{"formula": "Li2Cu5S5", "sg": "P3m1", "xc": "DFT (PBEsol)", "ΔHf [eV/atom]": -0.47}
{"formula": "BaBiO2I", "sg": "Cmcm", "xc": "HSE06 hybrid DFT", "ΔHf [eV/atom]": -1.88}